r2SCAN+D4 predicts that Ge2Si5As (P-3m1) has a bulk modulus K of 55 GPa. DFT-r2SCAN gives Li4Lu2HfPt9Be38 (Imm2, no. 44) a bulk modulus K of 147 GPa.